| Crystal | Symmetry | Method | Result |
|---|---|---|---|
| Rh2GeBi | Pmc21 | r2SCAN meta-GGA | field gradient Vzz (Ge) 15.0 ×10²¹ V/m²; field gradient's asymmetry (Ge) 0.43; quadrupole coupling size (Ge) 71.1 MHz; highest NQR line (Ge) 11.7 MHz; field gradient Vzz (Bi) 23.1 ×10²¹ V/m²; field gradient's asymmetry (Bi) 0.76 |
| LaAuAl4Si2 | R-3m | r2SCAN meta-GGA | field gradient Vzz (La) 1.51 ×10²¹ V/m²; field gradient's asymmetry (La) 0.00; quadrupole coupling size (La) 7.50 MHz; highest NQR line (La) 1.61 MHz; field gradient Vzz (Si) -1.53 ×10²¹ V/m²; field gradient's asymmetry (Si) 0.00 |